Compound & System & Theory & Remark & Shortest nonbonded C···Ni distance between adsorbate C and surface Ni [Å] & Maximum adsorption-induced C–H bond length change [Å] \\
\hline
CH₄/NiO(100), clean surface & intact molecule, surface coverage 0.73 nm^-2 & r2SCAN+rVV10 & no Hubbard U & 2.78 & 0.007 \\